Within BLYP, LiZrCu4 (space group F-43m) (remark: without LO-TO splitting) is found to have a highest optical phonon frequency at Γ of 331 1/cm.
Within r²SCAN, BaZn3In (space group I4mm) (remark: without LO-TO splitting) is found to have a highest optical phonon frequency at Γ of 152 1/cm.
Within PET-OMat-S (machine-learned potential), Ta3C2As (space group P63/mmc) (remark: without LO-TO splitting) is found to have a highest optical phonon frequency at Γ of 611 1/cm.
Fe9Ge (space group C2/m) was studied in GGA-PBEsol (remark: without LO-TO splitting), where its highest optical phonon frequency at Γ equals 315 1/cm.
Within PET-OMat-S (machine-learned potential), L12 ZrAl3 (space group Pm-3m) (remark: without LO-TO splitting) is found to have a highest optical phonon frequency at Γ of 314 1/cm.
Within PET-MAD-S 1.6 (machine-learned potential), GaAuBi2 (space group R3m) (at 3 GPa) (remark: without LO-TO splitting) is found to have a highest optical phonon frequency at Γ of 192 1/cm.
Within MACE-MPA-0 (machine-learned potential), Cu2Sc2STe3 (space group C2) (remark: without LO-TO splitting) is found to have a highest optical phonon frequency at Γ of 322 1/cm.
Within r²SCAN, ullmannite-type IrBiSe (remark: without LO-TO splitting) is found to have a highest optical phonon frequency at Γ of 213 1/cm.